First-principles data

r2SCAN+rVV10 gives orthorhombic V$_{3}$B$_{4}$(001)/tetragonal Si$_{3}$Ge(112) [diamond structure (110)] (remark: this method failed a lab check: work of separation) a work of separation of 3.99 J/m².
r2SCAN+rVV10 gives hexagonal TaB$_{2}$(10$\bar{1}$1)/rhombohedral Ag$_{3}$AsSe$_{3}$(11$\bar{2}$0) (remark: this method failed a lab check: work of separation) a work of separation of 1.30 J/m².
r2SCAN with HSE06 band edges gives CdS(0001) covered by ScIr (remark: this method failed its lab check) an electron barrier of -0.29 eV and a hole barrier of 2.45 eV.
r2SCAN+rVV10 predicts that tetragonal Hg$_{2}$GeSe$_{4}$(001)/rhombohedral Ba$_{3}$As$_{2}$O$_{8}$(01$\bar{1}$5) has a work of separation of 0.44 J/m², a shortest distance across of 2.38 Å and an interface dipole of 0.26 eV.
r2SCAN+rVV10 gives hexagonal Mo$_{2}$GaC(0001)/monoclinic Bi$_{2}$In$_{4}$S$_{9}$(001) a shortest distance across of 2.35 Å and an interface dipole of 2.39 eV.
r2SCAN meta-GGA predicts that Si(100) covered by HfSi, with Ga segregated at the interface has an interface energy of 1.73 J/m².
r2SCAN meta-GGA gives ZrW2 on O-terminated diamond(001) an interface energy of -3.67 J/m².
r2SCAN+rVV10 predicts that β-Mn-type Mo$_{3}$Al$_{2}$C(110)/cubic GaAs(110) (remark: this method failed a lab check: work of separation) has a work of separation of 2.16 J/m².